{"compound": "wurtzite-stannite Cu2CdGeSe4", "system": "cadmium-on-copper antisite, optimal growth conditions for forming the defect", "method": "r2SCAN with HSE06 band edges", "defect formation energy of the +1 charge state for EF at the valence band edge [eV]": -0.10, "defect formation energy of the 0 charge state for EF at the valence band edge [eV]": 0.82}